According to r2SCAN, a slab model of the (100) surface of ordered Hf0.5Ti0.5C (≈10-Å-thick layer, film plane {110} in the underlying cubic frame) has a work function of 3.6 eV.
According to HSE06, InCo2Nb2(1 0 1) [P4/mbm] (7.0 Å thick film) has a work function of 3.7 eV.
At the PBEsol level, half-Heusler SnCoTa(1 1 0) (4.2 Å thick film) shows a work function of 4.4 eV.
According to HISS, the (110) surface of half-Heusler MgPdSb [F-43m] (15.5 Å film) has a work function of 4.6 eV.
According to r2SCAN+SOC, PtRuW2(1 0 0) [I4/mmm] (7.8 Å thick film) has a work function of 4.8 eV.
At the PBEsol level, a slab model of the (10-10) surface of GaMo2C (approximately 8 Å thick, with In on the outermost Ga sites) shows a work function of 4.3 eV.
At the r2SCAN-L level, a freestanding sheet of SnWS2Se2 [Cm] (2L) (remark: doubtful) shows a work function of 5.7 eV.
According to r2SCAN, the (110) surface of RhPtPd2Ga2 [Pmc21] (3.6 Å film) has a work function of 4.8 eV.
According to r2SCAN+rVV10, FeSb2(0 1 0) [Pnnm] (9.6 Å thick film) has a work function of 4.9 eV.
At the PBEsol level, the (001) surface of NbNiSi [Pnma] (14.0 Å film) shows a work function of 4.2 eV.
At the r2SCAN+D4 level, CuCaAs(10-10) [P-62m] (5.8 Å thick film) (remark: doubtful) shows a work function of 2.7 eV.
At the PBEsol level, RuK2Br6(0 0 1) [C2/m] (11.8 Å thick film) shows a work function of 5.5 eV.